Q: What does CCSD(T)//ωB97X-D3(BJ) give for the gas-phase ion-pair formation e⁻ + InH3(OMe2) → InH3⁻ + Me2O⁺ + e⁻ (remark: not checked against measurements)?
A: The E$_{th}$ (thermochemical, 0 K) is 9.98 eV.

Q: What does r²SCAN give for an O atom (bonded to 2 In, 1 Ga and 1 Zn at 1.83 to 2.21 Å) in a-InGaZnO$_4$ obtained at a quenching rate of 270 K ps⁻¹ (defect-free, melt-quenched sample 1) (remark: such values missed their lab check; a learned potential made the glass)?
A: The oxygen-17 quadrupolar coupling C_Q is -2.66 MHz and the asymmetry parameter of the nuclear quadrupole interaction is 0.31.

Q: What does PBEsol give for the band of the rock of NH2 bonded to Si (7 modes per cell) at the reacting site before the step N-H* + MoCl5 → N-MoCl4* + HCl on (0001) surface of β-Si$_3$N$_4$ bearing 6.0 NH$_2$ and 6.0 NH per square nanometer (computational cell 1.5 nm² in area) (remark: not checked against measurements; rough, from few k-points)?
A: The in-plane infrared intensity I$_x$ + I$_y$ per cell is 610 km/mol.

Task: estimate the PBEsol on r2SCAN geometries result for Sn_As at the (111) CTB in InAs [F$\bar{4}$3m, #216] (rotation twin, q = -1) (remark: not checked against measurements).
Answer: dopant segregation energy at the site closest to the fault plane, taken from the side of the polar fault with the lower dopant energy, negative values meaning segregation is favored 0.010 eV and minimum segregation energy over sites near the planar fault, for the side of the polar fault on which the defect has the lower energy, negative if bound to the fault 0.004 eV

Task: estimate the r²SCAN result for Co at the Σ9 (221)[1-10] symmetric tilt grain boundary in fcc Cu (one solute atom per 0.77 nm²) (remark: this method missed its lab check).
Answer: min E$_{seg}$ vs. substitutional solute in bulk Cu (E$_{seg}$ < 0: segregation favored) 0.00 eV

Q: What does optB86b-vdW on r2SCAN geometries give for Cu migration by the interstitial mechanism in Ta [Im-3m] (remark: the same calculation in r2SCAN missed its lab check)?
A: The energy of the highest transition state relative to the substitutional impurity is 3.03 eV.

Task: estimate the ωB97M-V/SMD//B3LYP-D4 result for the cleavage by aqueous H$_3$PO$_4$ of the Si–N bond of Si(OH)$_2$-NH in cyclic Si(OH)$_2$NH(SiH$_2$NH)$_2$, a cluster model for silicon nitride (3 additional explicit H₂O, etchant at 1 mol L⁻¹, associative reaction path) (remark: this method missed its lab check; the change with temperature is unreliable; ωB97M-V's Si-N barriers are far below those from measured etch rates).
Answer: free energy of activation ΔG$_{act}$ (80 °C, max. rise from reactants or any prior minimum) 42.5 kJ/mol, log10 of the pseudo-first-order Eyring rate constant per bond in s⁻¹ at 80 °C and 1 mol/L etchant 6.6, free energy of activation ΔG$_{act}$ (160 °C, max. rise from reactants or any prior minimum) 60.4 kJ/mol and log10 of the pseudo-first-order Eyring rate constant per bond in s⁻¹ at 160 °C and 1 mol/L etchant 5.7

Task: estimate the transition-state theory on r2SCAN+rVV10 with PBEsol's prefactor result for an individual Cu adatom at the Pt(111) B-step with triangular microfacets (remark: this method missed its lab check on barriers; the slab's magnetism may be an artefact).
Answer: Γ$_{edge}$ per path for hops along the step foot at 25 °C 1.2e+07 s⁻¹, Γ$_{edge}$ per path for hops along the step foot at 100 °C 1.3e+08 s⁻¹, Γ$_{edge}$ per path for hops along the step foot at 250 °C 2.1e+09 s⁻¹ and Γ$_{edge}$ per path for hops along the step foot at 400 °C 9.8e+09 s⁻¹